Computed values

Calculations on cubic Ba4Sr4CuAg3Sb4 in P-43m with r²SCAN+rVV10 (remark: doubtful: it includes the strain energy of another functional's geometry) yield an excess enthalpy over a mechanical mixture of F-43m BaSrAgSb and F-43m BaSrCuSb of 0.377 meV/atom.

With vdW-DF2, we obtain for tetragonal Ba2Sr2CuAgSb2 in P-4m2 an excess enthalpy over a mechanical mixture of F-43m BaSrAgSb and F-43m BaSrCuSb of 0.653 meV/atom.